First-principles data

r2SCAN+rVV10 with independent particles and HSE06's gap, where absorption reaches 1 per μm gives Dy6H8S5 (R-3m) an absorption onset (α = 1 μm⁻¹) of 2.16 eV. r2SCAN with independent particles and HSE06's gap, where absorption reaches 1 per μm gives NaNbO3 (R-3) (gap: HSE06, wavelength: 589, thickness: 500) (remark: by direct transitions alone, 0.03 eV above the indirect gap) an absorption onset (α = 1 μm⁻¹) of 5.67 eV. r2SCAN+rVV10 with independent particles and HSE06's gap, where absorption reaches 1 per μm predicts that Mg2HgTe3 (Cc) has an absorption onset (α = 1 μm⁻¹) of 2.11 eV. r2SCAN with independent particles and HSE06's gap, where absorption reaches 1 per μm predicts that KCu2ScB2S6 (P-3) (gap: HSE06, wavelength: 589, thickness: 500) has an absorption onset (α = 1 μm⁻¹) of 2.90 eV. r2SCAN+U with independent particles and r2SCAN+U's gap, where absorption reaches 1 per μm predicts that NbMoO4 (P-42_1m) (remark: by direct transitions alone, 0.06 eV above the indirect gap) has an absorption onset (α = 1 μm⁻¹) of 1.66 eV. r2SCAN+rVV10 with independent particles and G0W0's gap, where absorption reaches 1 per μm predicts that PdO2 (palladium dioxide) (Pnnm) (gap: G0W0, wavelength: 248, thickness: 500) (remark: by direct transitions alone, 0.39 eV above the indirect gap) has an absorption onset (α = 1 μm⁻¹) of 1.27 eV. r2SCAN with independent particles and HSE06's gap, where absorption reaches 1 per μm gives CsB3Se5 (P2_1/c) (gap: HSE06, wavelength: 589, thickness: 500) (remark: by direct transitions alone, 0.23 eV above the indirect gap) an absorption onset (α = 1 μm⁻¹) of 3.42 eV. r2SCAN+U with independent particles and r2SCAN+U's gap, where absorption reaches 1 per μm predicts that NaCr2RhO8 (C2/m) (remark: by direct transitions alone, 0.27 eV above the indirect gap) has an absorption onset (α = 1 μm⁻¹) of 1.21 eV.